## delafossite AgInO2 [R-3m], point defect Cd_In, 1 out of 7
r²SCAN results
largest on-site spin moment: 0.074 μB

## titanium tantalum aluminum carbide Ti5TaAl2C4 [P-3m1], neutral point defect Al_Ti (site 2 of 3), 48-site supercell, all Δμ = 0 relative to the elemental phases
GGA-PBEsol results
defect formation energy: 2.06 eV

## heazlewoodite-type Ni3Se2, (10-10)-oriented surface, film 6.9 angstroms in thickness
HSE results
remark: doubtful: it includes the strain energy of another functional's geometry
surface formation energy: 0.79 J m-2

## SnAt2 [P6_3mc], nanosheet, 2L
rVV10 results
m_h* (harmonic average over directions): 0.904 m₀